Calculated properties

Q: What does r2SCAN+rVV10 give for antiperovskite Pr$_3$InN in Pm-3m, cubic?
A: The g(E$_F$) is 0.35 per eV per atom.

Task: estimate the r2SCAN+U result for NiMnTaO6 in P42nm.
Answer: formation energy per atom -2.1 eV per atom